When P diffusion along the Σ3(112)[1-10] symmetric tilt GB in fcc Rh is calculated with r²SCAN (remark: this method missed its lab check), the energy barrier for migration along [1-10] of the pair formed by P on a Rh site and a Rh vacancy is 0.59 eV, the energy barrier for migration along [11-1] of the pair formed by P on a Rh site and a Rh vacancy is 0.92 eV, the diffusion barrier of the P interstitial or interstitialcy along [1-10] is 1.18 eV and the diffusion barrier of the P interstitial or interstitialcy along [11-1] is 3.00 eV.